We ran r2SCAN meta-GGA on SrTiOsO6 (C2, no. 5) and found that its mean spin splitting in the top 1 eV of filled states is 0.026 eV and its mean spin splitting in the bottom 1 eV of empty states is 0.025 eV.